crystal  space group  case  theory  remark  result  expt.
TiSnO4  Cmmm  -  DFT (r2SCAN)  -  ε_elec from r2SCAN 5.24  -
Ba(C2H2O4)(C2O4)·2H2O  C2/c  -  PBE0  -  theoretical smallest valence-to-conduction band separation at the same k-point 5.80 eV; ρ 2.58 g/cm^3; ΔE vs. competing phases 74 meV per atom  -
WO₂ClF  #9  -  hybrid DFT (HSE06)  -  theoretical smallest valence-to-conduction band separation at the same k-point 3.78 eV  -
rankinite (tricalcium disilicate)  -  point defect Na(Ca)  the study of a defect in HSE06 (with r²SCAN's lattice and size correction)  -  HSE06 donor charge transition level below the conduction band minimum 5.53 eV; acceptor transition level of the defect above the valence band maximum (HSE06) 0.65 eV; HSE06-calculated depth ΔE of the deepest defect level from the closer of Ec and Ev 0.65 eV  -
NaLiBi (102) surface  #59  -  r²SCAN+rVV10  -  surface energy 0.49 J m-2  -
Sr₂₄Ca₇MnO₃₂  #160  -  DFT (r2SCAN)  the magnetic order is undecided  total magnetic moment per atom 0.08 Bohr magnetons per atom  -
CuSbSe  #62  -  DFT (r2SCAN)  -  theoretical energy gap 0.00 eV  -
ScCoSi  P-62m  -  DFT-PBEsol  -  incompressibility 153 GPa  -
NdGaSi2O7  P21/c  -  hybrid DFT (HSE06)  4f levels left out  theoretical energy gap 6.15 eV  -
Ag₂MoBr₆ (0001) surface  #148  -  r²SCAN+rVV10  -  CO adsorption energy with the functional used in this calculation -0.207 eV; adsorbate bond length d(CO) 1.138 Å  -
L21 CuAuZn₂ (110) surface  -  -  DFT-PBEsol  -  E_vac − EF 4.84 eV  -
CuAl₃₁Bi₁₆Sb₁₆  #5  -  r²SCAN+rVV10  -  ρ 5.30 g/cm^3; ΔE vs. competing phases 50 meV per atom; cohesive energy 3.29 eV per atom; electronic density of states at the Fermi level N(EF) 0.20 per eV per atom  -
Ag₁₆BiGa₇Al₈Se₃₂  #82  wavelength: 800, thickness: 1000, diameter: 30, bias: 2, gap: own, bands: semilocal  a photodiode's simulation (drift-diffusion, with HSEsol's gap and AMSET on r²SCAN's bands)  -  QE at 800 nm 0.00 %; η × f_3dB 0.00 GHz  -
TbPdGa₂ (110) surface  #63  -  the study of adsorption in the RPA (on RPBE's orbitals and structures)  -  RPA energy of CO bound to a single surface atom minus that at its lowest-energy other site 0.22 eV  -
La₈Ge₅Bi  #82  -  DFT (r2SCAN)  -  shear modulus G 29 GPa; modulus of elasticity in tension 73 GPa  -
Cu₂SnSeS₂  #36  -  QSGW  -  theoretical energy gap 1.00 eV  -
CaCo₂Si₃  #139  -  DFT (r2SCAN)  -  average volume per atom 15.0 Å3/atom  -
Ca₃MoO₆  #148  -  hybrid DFT (HSE06)  -  theoretical smallest valence-to-conduction band separation at the same k-point 4.02 eV; theoretical band gap with SOC 4.01 eV  -
AgZn₂AlS₄  #121  -  DFT (r2SCAN)  -  ρ 4.01 g/cm^3; ΔE vs. competing phases 13 meV per atom; cohesive energy 3.59 eV per atom  -
CaAl2Si2-type BaCd₂As₂  -  -  DFT (r2SCAN)  -  ρ 6.14 g/cm^3; ΔE vs. competing phases -86 meV per atom; cohesive energy 2.79 eV per atom  -
zinc-blende aluminum phosphide  -  -  r²SCAN+rVV10  -  formation energy -0.73 eV per atom  formation enthalpy -166.5 kJ/mol (single crystal, 298 K)
Lu₃SbO₇  #63  -  DFT (r2SCAN)  -  shear modulus G 99 GPa; modulus of elasticity in tension 251 GPa  -
SrZnO₂ (strontium zinc oxide)  #62  -  HSE06 with spin-orbit coupling where it matters, over all directions  -  me* 0.35 m₀  -
ordered Mg₀.₈Cd₀.₂Te (210) surface  #82  -  DFT (r2SCAN)  -  surface energy 0.36 J m-2  -